Calculated properties

Calculations on SiHCl$_{2}$ on Si-terminated C54 TiSi$_{2}$(111) with preadsorbed C$_{6}$H$_{6}$ (1.7 nm⁻²) (lateral cell area: 1.82 nm²) with rev-vdW-DF2 (remark: this method missed its lab check on clean surfaces; the clean surface's cell may differ in width) yield an E$_{ads}$ − E$_{ads}$(clean surface), positive if weaker of -0.26 eV.
Calculations on the etch step F(g) → F (on its neighbour Si), with none of the surface's bonds parted (the first reaction of F• near the Si-Si dimer bond of (*Si)2(*SiI)SiI) on silicon (100)-(2×1) with a single iodine on each dimer atom (A = 1.18 nm² per surface cell) with RPBE//r2SCAN+rVV10 (remark: not checked against measurements; includes the strain of a crowded layer; its electronic state is in doubt) yield a reaction energy referenced to the separated reactants of -2.55 eV.
Calculations on the band of the Si-O stretch of OH bonded to Si (mixed with the bend of OH bonded to Si; the lower in wavenumber of 2 such; one mode per cell) at the reacting site after the step O-HfCl3* + H2O → O-HfCl2(OH)* + HCl (earlier: HfCl4 binds at O-H and loses Cl as HCl) on hydroxylated (101) face of α-cristobalite SiO$_{2}$ with 4.9 OH nm⁻² present as single silanols (A$_{cell}$ = 1.6 nm²) with rev-vdW-DF2 (remark: not checked against measurements; the product may have lower forms) yield an infrared band strength per cell for out-of-plane polarisation of 65 km/mol.
With transition-state theory on PBEsol with r2SCAN+rVV10's prefactor, we obtain for Ag adatom at a close-packed Au(100) step (remark: the same calculation in r2SCAN+rVV10 missed its lab check on barriers) a single-path rate of adatom descent at the step via the hopping mechanism at 25 °C of 0.24 s⁻¹, a single-path rate of adatom descent at the step via the hopping mechanism at 100 °C of 100 s⁻¹, a single-path rate of adatom descent at the step via the hopping mechanism at 250 °C of 98000 s⁻¹ and a single-path rate of adatom descent at the step via the hopping mechanism at 400 °C of 4.5e+06 s⁻¹.
With PW6B95-D3(BJ)//ωB97X-D3(BJ), we obtain for the product-side complex in the gas-phase protolytic ligand exchange Ir(CH$_{3}$O)F$_{5}$ + CH$_{3}$OH → Ir(CH$_{3}$O)$_{2}$F$_{4}$ + HF (quartet PES) (remark: not checked against measurements; strong spin-orbit coupling is left out) a H(298 K) − ΣH(free reactants, 298 K) of -82.0 kJ/mol.
With r2SCAN meta-GGA, we obtain for GaN:Al (P63mc, [Al] = 2.7×10²¹ cm⁻³, 6.25% of Ga sites) (periodic dopants in charge state q = 0, undoped lattice parameters from r2SCAN, w/o SOC) (remark: the same calculation in HSE06 missed its lab check) a theoretical doping-induced band gap change between the host-like band edges of 0.098 eV.
With DFT (PBEsol), we obtain for Mo substituting for Al at the Σ5 (310)[001] symmetric tilt grain boundary in IrAl with the CsCl structure (one segregated atom for every 0.85 nm² of boundary) (remark: not checked against measurements) a minimum segregation energy over all sites, relative to a substitutional site in bulk IrAl (negative if bound) of -1.96 eV.
Calculations on a neutral Bi atom on Si's site in H-terminated Si(001)-(2×1) under +3.0% in-plane strain (lateral cell area of 2.51 nm²) with HSE06-D3(BJ)//r2SCAN+rVV10 (remark: r2SCAN+rVV10 missed its lab check; its electronic state is in doubt) yield a segregation energy from layer 9 to the surface layer, negative if favorable of 0.40 eV, a layer-9-to-layer-2 segregation energy, negative values favour segregation of -0.13 eV, a segregation energy from the ninth to the third atomic layer (between the dimer rows), negative if favourable of -0.21 eV, an E$_{seg}$(9→3), site below a dimer row, negative = favourable of 0.16 eV, an E$_{seg}$(9→4), inter-row site, negative = favourable of -0.12 eV and an energy change on moving the atom from the ninth to the fourth layer, beneath a dimer row of 0.19 eV.
Calculations on vacancy-assisted K migration in orthorhombic RhSi [Pnma, orthorhombic] (Si-site species + V_Si pair, cell setting b < a < c, chemical-potential range cut off by elemental precipitation or spontaneous vacancies, stability against other compounds not imposed) with optB86b-vdW on r2SCAN geometries (remark: the same calculation in r2SCAN missed its lab check; diffusion in real samples may be far faster) yield an E$_{a}$ for diffusion, equilibrium c$_{v}$, Rh-rich of 2.17 eV and an E$_{a}$ for diffusion, equilibrium c$_{v}$, Si-rich of 3.73 eV.
With optB88-vdW//rev-vdW-DF2, we obtain for the reaction Ru(acac)2(CO)2* → Ru(CH3C(O)CHC(CH2)O)(acac)(CO)2* + H* on Ru(10-15) precovered with 5.9 Si per nm² (1.69 nm² cell, acac: acetylacetonate) (remark: the same calculation in rev-vdW-DF2 missed its lab check on clean surfaces' barriers) a forward activation barrier from the adsorbed reactant of 0.49 eV and an E$_{TS}$ relative to the gas-phase reactant of -1.47 eV.
Calculations on a single In adatom on free-standing monolayer h-BN with one B monovacancy under 6% biaxial tensile strain (adsorbed state, relaxed) with r2SCAN+rVV10 (remark: this method missed its lab check) yield a vertical distance from the sheet midplane of 0.27 Å.
With TASK, we obtain for a regular Si atom (as a self-trapping site) near the interface of Si4O5N2 on Si(001) (z = 1.8 Å into a-Si$_{4}$O$_{5}$N$_{2}$ (z = 0 at interface 1), bonding neighbors: 4 N) (remark: one site in one model; shallow levels aren't counted) an equilibrium charge state for any Fermi level position in the Si gap of 0.00 e.